According to PBEsol on HSE06 geometries, a Ge dangling bond (backed by two Si and one Ge) (charge -1; 1.0 Å into the Si0.75Ge0.25 from the interface; nearest its centre are Ge at 0.0 Å, Si at 2.4 Å and Si at 2.5 Å) in a stack of SiO$_2$/relaxed Si$_{0.75}$Ge$_{0.25}$(001) (remark: atoms' shifts narrowly missed their lab check; one small model of the interface; the alloy is an ordered stand-in) has an initial-state contribution to the defect-induced Ge 2p binding-energy shift of an atom 0.0 Å from the defect's center of -1.00 eV, an initial-state contribution to the defect-induced Si 2p binding-energy shift of an atom 2.4 Å from the defect's center of -0.52 eV, an initial-state contribution to the defect-induced Si 2p binding-energy shift of an atom 2.5 Å from the defect's center of -0.49 eV, an initial-state contribution to the defect-induced Ge 2p binding-energy shift of an atom 2.5 Å from the defect's center of -0.54 eV, an initial-state contribution to the defect-induced O 1s binding-energy shift of an atom 3.0 Å from the defect's center of -0.47 eV and an initial-state contribution to the defect-induced O 1s binding-energy shift of an atom 3.1 Å from the defect's center of -0.36 eV.